Simulation summary

Within G0W0 from r²SCAN, SrAu3Al3 (space group Pmmn) is found to have a τe at 2 eV (G₀W₀) of 11.7 fs, a G₀W₀ IMFP for 2 eV electrons of 5.7 nm, a G₀W₀ IMFP for 5 eV electrons of 1.3 nm, a G0W0 hole lifetime at 2 eV of 6.2 fs and a G0W0 hole inelastic mean free path at 2 eV of 4.3 nm.
Within HSE06, Te2Se3Br (space group P-1) is found to have a theoretical bandgap of 1.20 eV.